Q: What does PBEsol+SOC give for a (11-20) slab of Ga2Gd (P6/mmm) (8.4-Å-thick slab)?
A: The vacuum work function is 4.23 eV.

Task: estimate the DFT-PBEsol result for a (100) slab of uranium diarsenide (P4/nmm) (5.9-Å-thick slab).
Answer: specific surface energy 1.51 J m⁻²

Q: What does DFT-PBEsol give for a neutral Cd-site vacancy (site 3 of 3) in Cd3Se2Te2Zn (Pmm2) (32-atom supercell)?
A: The calculated largest energy gap near the Fermi level is 0.396 eV and the calculated E_gap (HOMO-LUMO) is 0.396 eV.

Q: What does DFT-HSE06 give for a (11-20) slab of Cs2S3TeY2 (P3m1) (8.3-Å-thick slab)?
A: The calculated energy band gap is 2.85 eV.

Task: estimate the DFT-r2SCAN result for AgAlSSe (Cc).
Answer: hole eff. mass (directional harmonic avg.) 0.626 m_0, arithmetic mean of the Voigt and Reuss shear moduli 19.20 GPa, E_Hill 52.33 GPa, Poisson's ratio νH in the Hill approximation 0.363, polycrystalline longitudinal sound velocity 4.461 km s⁻¹ and polycrystalline shear wave velocity 2.070 km s⁻¹

Q: What does PET-OMat-S (machine-learned potential) give for BiHfV (I4/mmm)?
A: The atomic volume is 21.8 Å³/atom.

Task: estimate the r2SCAN+rVV10 result for the (110) surface of Zr5Ru4Ni (P4/mmm) (6.8 Å film) (remark: doubtful: it includes the strain energy of another functional's geometry).
Answer: specific surface energy 2.37 J m⁻²

Q: What does DFT-PBEsol give for In substituting for Zr in Zr4Co7Ge6 (Im-3m) (1 in 8)?
A: The substitutional energy is 2.80 eV.